{"compound": "fct iron platinum", "system": "under +1.5% shear between [110] and [001]", "method": "r2SCAN", "calculated band gap [eV]": 0.00}
{"compound": "Ta3Nb2Fe", "space_group": "Cmmm", "system": "spins alternating (001) planes", "method": "HSE06", "calculated band gap [eV]": 0.00}